First-principles data

trigonal HgSe$_2$Zn (#156); r²SCANh; computed band gap E$_g$ 0.83 eV
S$_3$SeW$_2$, atomically thin sheet, biaxial in-plane strain ε = +1%; GGA-PBE; average electron effective mass 0.32 m₀
In4Ga2P3As3 (Cm), +3% biaxial strain in the (001) plane, other dimensions held; LDA; strain energy per atom 20.77 meV/atom; average in-plane normal stress (+ tensile, − compressive) 4.325 GPa
GaS, atomically thin sheet, biaxial in-plane strain ε = +2.4%; HSE06@PBE; EA 4.07 eV
hexagonal MoSe$_4$W (#187), +1% (0001) biaxial strain; PBE+D3(BJ); min. optical phonon freq. at Γ (imag. as negative) 27.64 cm-1
monoclinic LuO$_7$Si$_2$Y (#5); HSE06@PBE; computed band gap E$_g$ 6.52 eV
SiC (P-6m2); GGA-PBEsol (remark: doubtful: it includes the strain energy of another functional's geometry); energy relative to the Cm phase 516.9 meV/atom
rhombohedral AlAsBiGa (#160); LDA; computed band gap E$_g$ 0.00 eV